Relaxed structures from a DFT study of Au on Al's site at the Al core of the 30° Shockley partial in AlSb (F-43m)

They can include metastable forms and reference structures, such as a clean host or a free molecule. Learned potentials proposed many of the starting structures, and made any amorphous part.

The defect in the dipole's cell (Al287AuSb288), relaxed in r2SCAN:
576
Lattice="23.3494 -21.4254 1.0394 22.1577 21.4254 -0.9375 0 0 17.4789" pbc="T T T"
Sb 13.611 10.245 -0.393
Al 16.153 11.129 -0.263
Al 31.293 11.139 -0.33
Sb 18.732 6.682 -0.207
Sb 26.311 6.667 -0.168
Al 21.261 7.563 -0.17
Al 28.825 7.558 -0.222
Sb 21.229 10.237 -0.191
Sb 28.788 10.229 -0.236
Al 23.754 11.122 -0.184
Sb 16.18 13.81 -0.243
Sb 23.753 13.798 -0.152
Al 18.717 14.702 -0.167
Al 26.271 14.688 -0.182
Sb 23.87 3.104 -0.077
Al 18.804 4.01 -0.131
Al 26.384 3.993 -0.096
Sb 18.783 17.38 -0.088
Sb 26.297 17.364 -0.105
Al 21.322 18.285 -0.053
Sb 14.121 -0.487 0.139
Sb 21.493 -0.452 0.069
Al 24.006 0.433 0.056
Al 16.577 0.457 0.054
Al 14.142 -3.169 0.299
Al 29.251 -3.132 0.276
Sb 31.903 -7.575 0.434
Sb 34.45 -3.932 0.442
Al 11.683 -6.867 0.497
Al 34.436 -6.628 0.541
Sb 11.711 -4.237 0.506
Sb 9.134 -7.63 0.639
Al 6.642 -3.15 0.767
Al 37.007 -3.061 0.884
Sb 6.698 -0.457 0.924
Al 4.249 0.486 1.031
Sb 44.879 -0.458 1.139
Al 42.371 0.448 1.18
Sb 37.164 -0.391 1.283
Sb 4.61 3.142 1.312
Al 7.177 4.01 1.391
Sb 7.237 6.689 1.496
Al 37.567 4.071 1.584
Sb 37.614 6.737 1.642
Al 9.789 7.544 1.706
Sb 12.441 3.073 1.828
Sb 35.055 3.267 1.804
Al 32.572 7.649 1.827
Sb 32.56 10.304 1.844
Al 12.343 11.165 1.769
Sb 14.912 6.68 1.873
Sb 17.43 10.242 1.933
Sb 10.436 -0.67 1.993
Al 14.97 4.003 1.957
Al 30.158 4.004 2.022
Sb 22.528 6.671 2.025
Sb 30.089 6.682 1.957
Al 17.449 7.566 1.963
Al 25.049 7.555 2.017
Sb 25.012 10.229 1.999
Al 19.963 11.13 1.99
Al 27.53 11.115 1.957
Sb 19.976 13.807 2.02
Sb 27.519 13.786 1.986
Al 22.504 14.699 2.042
Sb 20.079 3.113 2.078
Sb 27.651 3.106 2.095
Al 22.602 3.998 2.097
Sb 22.558 17.375 2.124
Al 25.081 18.282 2.106
Sb 32.714 -0.46 2.182
Al 27.776 0.433 2.24
Al 22.912 -17.392 2.342
Sb 25.275 -0.463 2.256
Sb 17.737 -0.448 2.299
Al 12.821 0.447 2.255
Al 20.246 0.446 2.256
Sb 20.392 -18.299 2.369
Sb 22.988 -14.717 2.433
Al 25.515 -13.826 2.448
Sb 22.921 -4.018 2.385
Al 17.879 -3.121 2.408
Al 25.442 -3.133 2.398
Al 17.965 -13.806 2.493
Sb 17.972 -11.135 2.528
Sb 25.542 -11.149 2.483
Al 28.074 -10.265 2.534
Al 20.489 -10.25 2.481
Sb 20.465 -7.577 2.467
Sb 28.066 -7.588 2.508
Al 15.42 -6.702 2.549
Al 22.984 -6.691 2.454
Sb 15.377 -4.028 2.5
Sb 30.556 -4.019 2.499
Al 30.599 -6.695 2.592
Al 10.397 -3.283 2.616
Al 33.081 -3.084 2.555
Al 35.041 0.72 2.591
Sb 33.164 -11.186 2.697
Al 12.932 -10.28 2.674
Sb 12.919 -7.618 2.71
Sb 35.714 -7.565 2.752
Al 7.872 -6.756 2.839
Sb 7.883 -4.092 2.9
Al 38.262 -6.7 2.968
Sb 38.319 -4.02 3.04
Al 8.161 0.458 2.995
Al 40.882 -3.142 3.145
Sb 3.08 -0.461 3.221
Al 0.587 0.459 3.268
Sb 41.144 -0.471 3.357
Al 38.644 0.405 3.413
Sb 8.502 3.082 3.56
Sb 38.8 3.103 3.719
Al 36.365 7.611 3.847
Al 11.079 3.91 3.945
Sb 11.075 6.613 3.92
Al 33.87 4.18 4.009
Sb 33.827 6.821 4.002
Al 13.61 7.549 4.034
Sb 13.612 10.243 3.978
Al 31.301 11.152 4.048
Al 28.831 7.567 4.144
Sb 28.794 10.241 4.135
Al 16.152 11.131 4.105
Sb 16.175 13.815 4.124
Sb 16.257 3.112 4.184
Sb 31.428 3.108 4.2
Al 18.793 3.999 4.242
Sb 18.725 6.673 4.163
Sb 26.317 6.672 4.204
Al 21.255 7.561 4.2
Sb 21.229 10.237 4.178
Al 23.755 11.126 4.185
Sb 23.764 13.804 4.216
Al 18.714 14.697 4.207
Al 26.285 14.698 4.186
Sb 23.878 3.108 4.294
Al 26.391 3.998 4.272
Sb 18.773 17.374 4.292
Sb 26.338 17.378 4.262
Al 21.309 18.28 4.322
Sb 21.535 -0.454 4.438
Al 24.038 0.438 4.435
Al 31.529 0.414 4.397
Sb 24.164 -18.289 4.519
Al 26.7 -17.385 4.542
Sb 29.027 -0.462 4.453
Al 16.41 0.45 4.45
Al 19.143 -17.398 4.572
Sb 26.779 -14.71 4.636
Al 21.729 -13.822 4.625
Sb 24.255 -7.58 4.647
Sb 19.149 -4.018 4.59
Sb 26.728 -4.024 4.603
Al 21.66 -3.125 4.563
Al 29.254 -3.126 4.65
Sb 13.88 -0.469 4.564
Sb 19.211 -14.718 4.66
Al 29.319 -13.825 4.709
Sb 21.747 -11.144 4.663
Sb 29.357 -11.143 4.732
Al 16.718 -10.253 4.725
Al 24.272 -10.256 4.664
Sb 16.695 -7.584 4.718
Al 19.207 -6.69 4.654
Al 26.785 -6.698 4.679
Al 14.098 -3.138 4.674
Sb 14.212 -11.158 4.822
Sb 31.915 -7.561 4.8
Sb 34.481 -3.911 4.797
Al 31.899 -10.256 4.855
Al 11.622 -6.691 4.877
Al 34.449 -6.618 4.9
Sb 11.588 -3.994 4.89
Sb 9.125 -7.608 5.015
Al 6.706 -3.155 5.131
Al 37.07 -3.107 5.231
Sb 6.974 -0.473 5.235
Al 35.12 0.722 5.218
Al 4.445 0.456 5.362
Sb 44.835 -0.463 5.532
Sb 37.446 -0.474 5.637
Al 42.343 0.454 5.583
Sb 4.637 3.128 5.67
Al 7.194 4.003 5.74
Al 37.613 4.091 5.925
Sb 7.248 6.685 5.852
Sb 37.631 6.751 6.012
Sb 35.128 3.236 6.137
Al 9.795 7.546 6.067
Al 12.343 11.169 6.136
Sb 12.4 3.047 6.22
Sb 14.899 6.662 6.248
Al 32.58 7.629 6.212
Sb 32.564 10.288 6.219
Al 14.946 3.979 6.336
Sb 30.09 6.682 6.325
Al 17.439 7.554 6.332
Sb 17.427 10.232 6.298
Al 27.526 11.112 6.327
Sb 20.082 3.115 6.445
Al 30.159 4.005 6.367
Sb 22.526 6.673 6.393
Al 25.047 7.557 6.384
Sb 25.008 10.229 6.368
Al 19.96 11.123 6.359
Sb 19.98 13.801 6.387
Sb 27.511 13.783 6.362
Al 22.507 14.697 6.407
Sb 32.993 -0.384 6.539
Sb 27.655 3.106 6.466
Al 22.603 4 6.464
Sb 22.566 17.374 6.486
Al 25.089 18.287 6.462
Sb 17.758 -0.456 6.602
Sb 25.295 -0.459 6.645
Al 20.257 0.447 6.593
Al 27.803 0.435 6.633
Sb 20.39 -18.293 6.742
Al 22.912 -17.386 6.715
Sb 22.987 -14.71 6.803
Al 25.514 -13.813 6.819
Sb 20.469 -7.571 6.843
Al 22.99 -6.687 6.828
Sb 15.377 -4.037 6.84
Sb 22.929 -4.014 6.762
Al 17.878 -3.127 6.762
Al 25.451 -3.13 6.772
Al 12.666 0.429 6.806
Al 17.982 -13.798 6.861
Sb 17.979 -11.128 6.902
Sb 25.547 -11.136 6.852
Al 28.081 -10.251 6.906
Al 20.495 -10.244 6.854
Sb 28.082 -7.571 6.877
Al 15.423 -6.71 6.903
Sb 30.594 -3.99 6.861
Al 33.125 -3.043 6.908
Al 12.933 -10.29 7.005
Sb 12.921 -7.629 7.002
Al 30.619 -6.674 6.959
Sb 33.167 -11.183 7.063
Sb 35.712 -7.558 7.121
Al 7.861 -6.759 7.222
Al 10.371 -3.277 7.192
Al 38.264 -6.712 7.347
Sb 7.859 -4.1 7.31
Sb 38.321 -4.031 7.429
Al 40.879 -3.14 7.529
Sb 3.129 -0.454 7.517
Al 0.633 0.461 7.593
Al 8 0.486 7.552
Sb 10.369 -0.661 7.808
Sb 41.116 -0.464 7.772
Al 38.638 0.492 7.825
Sb 8.461 3.113 7.95
Sb 38.808 3.158 8.097
Al 36.369 7.625 8.216
Al 11.055 3.925 8.326
Al 33.877 4.07 8.344
Sb 11.064 6.623 8.293
Sb 13.61 10.246 8.346
Sb 33.859 6.739 8.363
Al 13.604 7.553 8.404
Al 31.289 11.144 8.41
Sb 18.729 6.684 8.533
Al 28.823 7.556 8.513
Sb 28.787 10.228 8.502
Al 16.155 11.12 8.473
Sb 16.185 13.799 8.492
Sb 16.277 3.113 8.55
Sb 31.409 3.135 8.572
Al 18.801 4.012 8.608
Al 26.385 3.997 8.639
Sb 26.308 6.669 8.572
Al 21.258 7.565 8.57
Sb 21.227 10.239 8.55
Al 23.751 11.124 8.557
Sb 23.751 13.8 8.589
Al 18.721 14.695 8.575
Al 26.269 14.69 8.558
Sb 26.295 17.366 8.637
Al 31.67 0.477 8.713
Sb 23.871 3.106 8.661
Sb 18.792 17.373 8.66
Al 21.33 18.282 8.69
Sb 21.494 -0.452 8.811
Sb 29.149 -0.448 8.805
Al 24.008 0.434 8.802
Al 16.571 0.457 8.793
Sb 24.175 -18.288 8.883
Al 26.712 -17.387 8.899
Al 21.647 -3.122 8.931
Sb 14.116 -0.488 8.878
Al 19.167 -17.384 8.952
Sb 19.219 -14.707 9.034
Sb 26.784 -14.711 8.996
Al 21.737 -13.815 8.999
Sb 21.757 -11.138 9.033
Al 24.281 -10.249 9.035
Sb 24.269 -7.572 9.017
Al 19.195 -6.686 9.025
Al 26.799 -6.686 9.048
Sb 19.133 -4.012 8.96
Sb 26.753 -4.01 8.972
Al 14.14 -3.169 9.039
Al 29.287 -3.12 9.018
Al 29.326 -13.835 9.072
Sb 29.359 -11.149 9.099
Al 16.708 -10.25 9.095
Sb 16.679 -7.578 9.09
Sb 14.191 -11.131 9.192
Al 31.898 -10.26 9.224
Sb 31.911 -7.564 9.171
Al 11.681 -6.866 9.236
Sb 11.709 -4.236 9.245
Sb 34.46 -3.919 9.173
Al 34.446 -6.628 9.276
Sb 9.131 -7.627 9.38
Al 6.639 -3.147 9.509
Al 37.037 -3.141 9.613
Sb 6.695 -0.455 9.667
Al 4.246 0.487 9.775
Sb 44.918 -0.464 9.884
Al 42.427 0.454 9.94
Sb 37.357 -0.467 9.975
Sb 4.607 3.143 10.052
Al 7.175 4.01 10.13
Sb 7.236 6.689 10.234
Al 37.642 4.102 10.332
Sb 37.629 6.76 10.384
Al 9.787 7.543 10.444
Al 32.581 7.631 10.549
Al 12.34 11.165 10.507
Sb 12.44 3.073 10.567
Sb 35.111 3.328 10.586
Sb 14.91 6.681 10.613
Sb 32.564 10.289 10.57
Sb 10.434 -0.669 10.734
Al 35.147 0.722 10.719
Al 14.968 4.004 10.697
Sb 30.092 6.683 10.691
Al 17.447 7.567 10.704
Sb 17.428 10.244 10.676
Sb 25.01 10.23 10.738
Al 19.961 11.13 10.732
Al 27.528 11.115 10.695
Sb 27.518 13.786 10.725
Sb 20.077 3.115 10.816
Sb 27.651 3.105 10.827
Al 22.599 4 10.833
Al 30.152 4.007 10.769
Sb 22.525 6.672 10.764
Al 25.046 7.557 10.756
Sb 19.974 13.807 10.766
Al 22.502 14.698 10.785
Al 25.08 18.282 10.85
Sb 22.557 17.374 10.872
Sb 25.314 -0.458 10.98
Sb 17.732 -0.449 11.037
Sb 32.831 -0.446 11.029
Al 12.819 0.447 10.995
Al 20.239 0.447 10.993
Al 27.829 0.433 10.964
Sb 20.407 -18.291 11.118
Al 22.926 -17.386 11.085
Sb 22.931 -4.013 11.122
Al 17.877 -3.121 11.146
Al 25.454 -3.128 11.134
Sb 22.995 -14.71 11.173
Al 17.984 -13.796 11.236
Al 25.522 -13.82 11.188
Sb 25.549 -11.142 11.222
Al 20.496 -10.243 11.22
Sb 20.471 -7.571 11.205
Sb 28.079 -7.576 11.248
Al 22.991 -6.685 11.192
Sb 15.376 -4.029 11.238
Sb 30.587 -4.001 11.246
Sb 17.979 -11.127 11.267
Al 28.082 -10.256 11.274
Al 15.419 -6.704 11.287
Al 30.615 -6.684 11.336
Al 33.137 -3.113 11.333
Sb 33.163 -11.187 11.435
Al 12.933 -10.283 11.41
Sb 12.919 -7.621 11.446
Al 10.397 -3.283 11.356
Sb 35.708 -7.564 11.496
Al 7.87 -6.754 11.579
Sb 7.882 -4.09 11.641
Al 38.265 -6.726 11.704
Al 8.16 0.458 11.737
Sb 38.326 -4.054 11.787
Al 40.878 -3.145 11.887
Sb 3.081 -0.461 11.97
Al 0.589 0.458 12.027
Sb 41.154 -0.47 12.084
Al 38.678 0.459 12.192
Sb 8.501 3.083 12.3
Sb 38.807 3.14 12.494
Al 36.37 7.615 12.598
Al 11.078 3.91 12.684
Sb 11.074 6.613 12.66
Sb 33.831 6.816 12.725
Sb 13.61 10.244 12.718
Al 33.83 4.175 12.807
Al 13.609 7.55 12.774
Al 16.149 11.135 12.85
Al 31.305 11.144 12.777
Sb 16.257 3.113 12.923
Sb 18.724 6.675 12.904
Sb 26.318 6.672 12.938
Al 21.255 7.561 12.941
Al 28.831 7.569 12.882
Sb 21.229 10.236 12.919
Sb 28.795 10.241 12.869
Al 23.755 11.126 12.926
Sb 16.168 13.818 12.876
Al 18.707 14.702 12.95
Al 26.285 14.696 12.926
Sb 23.875 3.108 13.026
Sb 31.398 3.12 12.953
Al 18.793 4.001 12.982
Al 26.387 3.998 13.007
Sb 23.764 13.803 12.957
Sb 18.762 17.38 13.041
Sb 26.34 17.376 13.003
Al 21.3 18.281 13.066
Sb 21.537 -0.453 13.165
Sb 29.065 -0.459 13.179
Al 16.409 0.449 13.189
Al 24.042 0.438 13.152
Al 31.57 0.451 13.236
Sb 24.164 -18.29 13.266
Al 19.156 -17.388 13.324
Al 26.7 -17.386 13.285
Sb 19.15 -4.017 13.327
Sb 26.735 -4.02 13.34
Al 21.661 -3.124 13.297
Sb 13.88 -0.469 13.303
Sb 19.219 -14.708 13.406
Sb 26.778 -14.711 13.377
Al 21.735 -13.817 13.367
Al 29.317 -13.828 13.449
Sb 21.751 -11.14 13.403
Al 24.275 -10.253 13.403
Sb 24.258 -7.577 13.385
Al 19.208 -6.689 13.392
Al 26.787 -6.696 13.418
Al 14.098 -3.139 13.412
Al 29.264 -3.128 13.399
Sb 29.354 -11.147 13.472
Al 16.719 -10.251 13.465
Sb 16.696 -7.582 13.456
Sb 31.908 -7.571 13.546
Sb 14.211 -11.155 13.56
Al 31.895 -10.262 13.595
Al 11.623 -6.693 13.614
Sb 11.589 -3.996 13.628
Sb 34.479 -3.928 13.579
Sb 9.127 -7.614 13.748
Al 34.441 -6.625 13.652
Al 6.707 -3.156 13.872
Al 37.069 -3.109 13.964
Sb 6.976 -0.473 13.977
Al 4.446 0.454 14.108
Sb 37.361 -0.488 14.251
Sb 44.807 -0.461 14.28
Al 42.303 0.446 14.348
Sb 4.638 3.126 14.412
Al 7.195 4.002 14.481
Sb 7.246 6.683 14.592
Au 35.081 0.706 14.684
Al 37.571 4.13 14.697
Sb 37.643 6.784 14.763
Al 9.793 7.545 14.807
Sb 35.096 3.322 14.904
Al 12.341 11.167 14.878
Sb 12.401 3.047 14.96
Sb 14.899 6.662 14.987
Al 32.583 7.628 14.95
Sb 17.426 10.236 15.042
Sb 32.564 10.288 14.95
Al 14.947 3.979 15.076
Al 30.137 4.017 15.13
Sb 22.529 6.671 15.131
Sb 30.087 6.69 15.063
Al 17.439 7.557 15.073
Al 25.05 7.554 15.123
Sb 25.011 10.227 15.107
Al 19.959 11.125 15.099
Al 27.529 11.11 15.066
Sb 19.977 13.803 15.127
Sb 27.514 13.78 15.1
Al 22.505 14.697 15.148
Sb 20.084 3.114 15.183
Sb 27.639 3.104 15.2
Al 22.605 3.998 15.201
Sb 22.564 17.374 15.226
Al 25.088 18.286 15.202
Sb 17.762 -0.455 15.338
Al 20.262 0.446 15.325
Al 27.779 0.43 15.344
Sb 25.276 -0.462 15.363
Sb 32.844 -0.468 15.386
Sb 20.382 -18.301 15.494
Al 22.904 -17.393 15.461
Sb 22.98 -14.718 15.546
Sb 22.925 -4.014 15.498
Al 17.879 -3.126 15.5
Al 25.446 -3.132 15.506
Al 12.669 0.429 15.546
Al 17.989 -13.778 15.607
Al 25.506 -13.823 15.56
Sb 17.985 -11.112 15.644
Sb 25.535 -11.149 15.592
Al 28.068 -10.271 15.646
Al 20.499 -10.237 15.594
Sb 20.47 -7.566 15.582
Sb 28.058 -7.597 15.618
Al 15.424 -6.709 15.642
Al 22.989 -6.686 15.565
Sb 15.379 -4.036 15.579
Sb 30.553 -4.042 15.612
Al 12.933 -10.289 15.746
Sb 12.922 -7.628 15.741
Al 30.588 -6.71 15.704
Al 33.07 -3.087 15.681
Sb 33.164 -11.186 15.804
Sb 35.706 -7.565 15.868
Al 10.373 -3.279 15.931
Al 7.866 -6.765 15.958
Sb 7.863 -4.105 16.048
Al 38.25 -6.694 16.097
Sb 38.293 -4.015 16.187
Al 40.847 -3.125 16.27
Sb 3.119 -0.454 16.258
Al 0.618 0.457 16.336
Al 8.005 0.486 16.292
Sb 10.373 -0.662 16.547
Sb 40.997 -0.445 16.513
Al 38.457 0.461 16.54
Sb 8.464 3.113 16.691
Sb 38.764 3.131 16.838
Sb 11.065 6.623 17.033
Al 36.354 7.631 16.964
Al 11.057 3.926 17.066
Al 33.85 4.112 17.09
Sb 33.835 6.775 17.124
Al 13.605 7.553 17.144
Sb 16.279 3.113 17.29
Sb 31.391 3.126 17.304
Al 31.511 0.449 17.448
Sb 24.173 -18.292 17.625
Al 26.709 -17.39 17.64
Sb 29.023 -0.466 17.55
Al 19.122 -17.402 17.692
Sb 26.781 -14.715 17.737
Al 21.724 -13.825 17.74
Sb 19.132 -4.011 17.7
Sb 26.725 -4.027 17.712
Al 21.647 -3.123 17.669
Sb 19.206 -14.72 17.775
Al 29.323 -13.84 17.812
Sb 29.355 -11.157 17.84
Sb 21.748 -11.148 17.774
Al 24.27 -10.259 17.776
Al 16.706 -10.246 17.837
Sb 16.679 -7.575 17.831
Sb 24.255 -7.584 17.757
Al 19.195 -6.685 17.765
Al 26.781 -6.701 17.788
Sb 14.189 -11.125 17.936
Al 31.894 -10.266 17.965
